formula  case  theory  remark  log10 of the reaction probability per collision from the gas (300 °C, if the layer doesn't block it)
bond scission HCOOH(a) → HCOO(a) + H(a) on Ru(0001) with an ethylbenzene adlayer of 1.3 molecules/nm²  1.59 nm² cell, PhEt: ethylbenzene  harmonic transition-state theory on rev-vdW-DF2  this method missed its lab check on clean surfaces' barriers; any barrier to entering the layer is left out  0.0
the reaction Rh(CH2CHCH2)3* → Rh(CH2CHCH2)2* + CH2CHCH2* on Rh(111) precovered with 12.7 H per nm²  1.57 nm² cell  harmonic transition-state theory on r2SCAN+rVV10//rev-vdW-DF2  the same calculation in rev-vdW-DF2 missed its lab check on clean surfaces' barriers; any barrier to entering the layer is left out; DFT didn't follow the whole path; the slab's lower magnetic state isn't used; may be too fast, as any rise to the separated fragments isn't counted  0.0
reaction MoCp(CO)2(NO)* → MoCp(CO)(NO)* + CO* on Mo(110) precovered with 1.7 (Cp) per nm²  cell cross-section 1.75 nm^2  harmonic transition-state theory on RPBE//rev-vdW-DF2  may be too fast, as any rise to the separated fragments isn't counted  0.0